formula & space group & system & theory & unit-cell parameter a [Å] & b lattice parameter [Å] & unit-cell edge length c [Å] & average bond length at the dopant site (4 nearest neighbors) [Å] & atomic volume change ΔΩ/Ω0 [%] \\
\hline
monoclinic ordered Mg0.5Cd0.5S0.5Te0.5 & #8 & aluminum dopant on a cadmium site (AlCd), under -0.5% of biaxial strain in the (11-20) plane (on the ordered crystal's own axes), 25% Al & DFT (PBE) & 7.495 & 4.327 & 7.576 & 2.601 & -0.923 \\